Simulation summary

Within r²SCAN+rVV10 and r²SCAN, Ga2SbAs (I-42d) is found to have a hole polaron effective mass of 0.30 m0. SrMo2O11Se2 (P-1, #2) was studied in r²SCAN+rVV10 and r²SCAN, where its hole polaron effective mass equals 10 m0.